crystal & case & theory & remark & optical permittivity perpendicular to c & optical permittivity along c \\
\hline
wurtzite Al0.67Sc0.33N with Ti on 8.33% of the cation sites and C on 8.33% of the anion sites & stress-free, one quasi-random Al28Sc16Ti4C4N44 cell & PBEsol & the same calculation in r2SCAN+rVV10 missed its lab check & 6.10 & 6.58 \\
Mg/Sn co-substituted wurtzite AlN with cation-site fractions of 4.17% Mg and 4.17% Sn & stress-free, Al44Mg2Sn2N48 SQS supercell, one configuration & LDA & the same calculation in r2SCAN+rVV10 missed its lab check & 4.57 & 4.80 \\
wurtzite Al0.67Sc0.33N containing 2.08 at.% boron relative to total cations & stress-free, Al31Sc16BN48 SQS supercell, one configuration & LDA & the same calculation in r2SCAN+rVV10 missed its lab check & 5.40 & 5.72 \\
Mg/Zr co-substituted wurtzite GaN with cation-site fractions of 16.7% Mg and 16.7% Zr & (0001) epitaxial film, 0% biaxial strain, alloy modeled by one Ga32Mg8Zr8N48 SQS & LDA & the same calculation in r2SCAN+rVV10 missed its lab check & 6.17 & 6.36 \\
wurtzite AlN containing 8.33 at.% indium relative to total cations & (0001) epitaxial film, +1% biaxial strain, alloy modeled by one Al44In4N48 SQS & LDA & the same calculation in r2SCAN+rVV10 missed its lab check & 4.69 & 4.89 \\
wurtzite AlN containing 50 at.% indium relative to total cations & stress-free, Al24In24N48 SQS supercell, one configuration & HSE06 & the same calculation in r2SCAN+rVV10 missed its lab check & 5.18 & 5.38 \\
wurtzite Al0.75Sc0.25N containing 8.33 at.% boron relative to total cations & (0001) epitaxial film, +2% biaxial strain, alloy modeled by one Al32Sc12B4N48 SQS & r2SCAN+rVV10 & this method missed its lab check & 4.92 & 5.12 \\
Ca/O co-substituted wurtzite Al0.67Sc0.33N (4.17% of cation sites Ca, 4.17% of anion sites O) & stress-free, Al30Sc16Ca2N46O2 SQS supercell, one configuration & LDA & the same calculation in r2SCAN+rVV10 missed its lab check & 5.38 & 5.66 \\
wurtzite Al0.83Sc0.17N containing 2.08 at.% lutetium relative to total cations & stress-free, Al39Sc8LuN48 SQS supercell, one configuration & HSE06 & the same calculation in r2SCAN+rVV10 missed its lab check & 4.49 & 4.68 \\
wurtzite GaN containing 50 at.% gadolinium relative to total cations & stress-free, Ga24Gd24N48 SQS supercell, one configuration & PBEsol & the same calculation in r2SCAN+rVV10 missed its lab check & 6.99 & 7.15 \\
wurtzite AlN containing 25 at.% scandium relative to total cations & (0001) epitaxial film, -2% biaxial strain, alloy modeled by one Al36Sc12N48 SQS & LDA & the same calculation in r2SCAN+rVV10 missed its lab check & 5.12 & 5.37 \\
Mg/Ti co-substituted wurtzite AlN with cation-site fractions of 16.7% Mg and 16.7% Ti & (0001) epitaxial film, +3% biaxial strain, alloy modeled by one Al32Mg8Ti8N48 SQS & r2SCAN+rVV10 & this method missed its lab check & 5.05 & 5.41 \\
wurtzite ZnO containing 66.7 at.% magnesium relative to total cations & stress-free, Mg32Zn16O48 SQS supercell, one configuration & HSE06 & the same calculation in r2SCAN+rVV10 missed its lab check & 3.01 & 3.07 \\
Mg/Ti co-substituted wurtzite AlN with cation-site fractions of 16.7% Mg and 16.7% Ti & stress-free, Al32Mg8Ti8N48 SQS supercell, one configuration & r2SCAN+rVV10 & this method missed its lab check & 4.95 & 5.26 \\
wurtzite AlN containing 8.33 at.% boron relative to total cations & (0001) epitaxial film, 0% biaxial strain, alloy modeled by one Al44B4N48 SQS & r²SCAN & the same calculation in r2SCAN+rVV10 missed its lab check & 4.25 & 4.44 \\
wurtzite Al0.67Sc0.33N with C and O substituting for 2.08% and 2.08% of the anions, respectively & stress-free, Al32Sc16CN46O SQS supercell, one configuration & r2SCAN+rVV10 & this method missed its lab check & 5.00 & 5.30 \\
Be/Si co-substituted wurtzite GaN with cation-site fractions of 25% Be and 25% Si & stress-free, Ga24Be12Si12N48 SQS supercell, one configuration & LDA & the same calculation in r2SCAN+rVV10 missed its lab check & 5.17 & 5.35 \\
B4-type AlN with 16.7% of its cation sites occupied by Y, columnar dopant ordering along the c axis & supercell of Al40Y8N48, σ_ij = 0 for all components & r²SCAN & the same calculation in r2SCAN+rVV10 missed its lab check & 4.71 & 4.74 \\
wurtzite AlN containing 33.3 at.% yttrium relative to total cations & (0001) epitaxial film, +1% biaxial strain, alloy modeled by one Al32Y16N48 SQS & r²SCAN & the same calculation in r2SCAN+rVV10 missed its lab check & 5.16 & 5.23 \\
Ca/Sn co-substituted wurtzite GaN with cation-site fractions of 8.33% Ca and 8.33% Sn & stress-free, Ga40Ca4Sn4N48 SQS supercell, one configuration & r²SCAN & the same calculation in r2SCAN+rVV10 missed its lab check & 5.70 & 5.86 \\
wurtzite GaN with Zn on 16.7% of the cation sites and Hf on 16.7% of the cation sites & (0001) film at -2% biaxial strain, one quasi-random Ga32Zn8Hf8N48 cell & r2SCAN+rVV10 & this method missed its lab check & 5.85 & 6.12 \\
wurtzite ZnO with Sr on 8.33% of the cation sites & stress-free, one quasi-random Zn44Sr4O48 cell & PBEsol & the same calculation in r2SCAN+rVV10 missed its lab check & 4.95 & 5.02 \\
wurtzite ZnO with In on 4.17% of the cation sites and compensating vacancies on 2.08% of the cation sites & stress-free, one quasi-random Zn45In2O48 cell & HSE06 & the same calculation in r2SCAN+rVV10 missed its lab check & 3.74 & 3.79 \\
wurtzite GaN with Sr on 8.33% of the cation sites and Ge on 8.33% of the cation sites & stress-free, one quasi-random Ga40Sr4Ge4N48 cell & LDA & the same calculation in r2SCAN+rVV10 missed its lab check; the atoms moved further after the cell was relaxed, which leaves some stress & 6.03 & 6.20 \\